Calculated properties

According to harmonic transition-state theory on optB88-vdW//rev-vdW-DF2, the reaction Ru(CH2CHCH2)2(cod)* + O* → Ru(cyclo[CCH2CH2CHCHCH2CH2CH])(CH2CHCH2)2* + OH* on Ru(0001) precovered with 7.5 O per nm² (1.59 nm² cell, cod: 1,5-cyclooctadiene) (remark: the same calculation in rev-vdW-DF2 missed its lab check on clean surfaces' barriers; the barrier may be too high, as the path starts above the reactants' lowest state; may be too fast, as any rise to the separated fragments isn't counted) has a log₁₀(k$_{1}$/s⁻¹), forward step, per site with θ = 1 for each adsorbed reactant, T = 200 °C of -7.4, a log₁₀(k$_{1}$/s⁻¹), forward step, per site with θ = 1 for each adsorbed reactant, T = 300 °C of -3.9 and a log₁₀(k$_{1}$/s⁻¹), forward step, per site with θ = 1 for each adsorbed reactant, T = 400 °C of -1.5.

According to harmonic transition-state theory on RPBE//rev-vdW-DF2, Ir(acac)3(ads) → Ir(CH$_{3}$C(O)CC(CH$_{3}$)O)(acac)2(ads) + H(ads) on NH-precovered Ir(111) (3.7 NH/nm²) (1.61 nm² cell, acac: acetylacetonate) (remark: the layer has a lower arrangement that the search missed; the layer rearranges into a higher form than its reference, and a lower one may exist; the search may have missed a lower arrangement of the layer; may be too fast, as any rise to the separated fragments isn't counted; the reactant is unbound in this method, so this means little) has a log10 of the forward rate constant in s⁻¹ at 200 °C of 7.6, a log10 of the forward rate constant in s⁻¹ at 300 °C of 8.6 and a log10 of the forward rate constant in s⁻¹ at 400 °C of 9.3.

At the harmonic transition-state theory on optB88-vdW//rev-vdW-DF2 level, HCOOH(ads) → HCO(ads) + OH(ads) on Mo(110) at an acac precoverage of 2.3 nm⁻² (1.75 nm² cell, acac: acetylacetonate) (remark: the same calculation in rev-vdW-DF2 missed its lab check on clean surfaces' barriers; the layer has a lower arrangement that the search missed) shows a log10 of the forward rate constant in s⁻¹ at 200 °C of 7.2, a log10 of the forward rate constant in s⁻¹ at 300 °C of 8.2 and a log10 of the forward rate constant in s⁻¹ at 400 °C of 9.0.

At the harmonic transition-state theory on rev-vdW-DF2 level, the surface reaction CCO_ads → C2_ads + O_ads on Rh(111) with 3.0 × 10¹⁴ cm⁻² of preadsorbed CHC (1.01 nm² surface supercell) (remark: this method missed its lab check on clean surfaces' barriers) shows a log10 of the forward rate constant in s⁻¹ at 200 °C of -16.5, a log10 of the forward rate constant in s⁻¹ at 300 °C of -11.4, a log10 of the forward rate constant in s⁻¹ at 400 °C of -7.9 and a base-10 logarithm of the per-site reverse rate constant in s⁻¹ at 300 °C and unit coverages of -0.5.